Computed values

Calculations on the (110) Sc5Ru4Au surface (P4/mmm, tetragonal) (film thickness 9.1 Å) with HSE12 (remark: doubtful: it includes the strain energy of another functional's geometry) yield a surface energy of 2.02 J/m².
With r2SCAN, we obtain for the (001) Ti5NbAl6 surface (Immm, orthorhombic) (film thickness 5.9 Å) a surface energy of 1.82 J/m².
With HSE06, we obtain for the (100) SrHfPt surface (P4/nmm, tetragonal) (film thickness 9.3 Å) (remark: doubtful: it includes the strain energy of another functional's geometry) a surface energy of 1.14 J/m².
With HSE06, we obtain for the (010) SrCa5O6 surface (C2/m, monoclinic) (film thickness 5.1 Å) a surface energy of 1.84 J/m².